Calculated properties

Sc₂Cu₂STe₃ (#5), +0.5% biaxial strain parallel to (100) by DFT-r2SCAN => volume 23.5 Å3/atom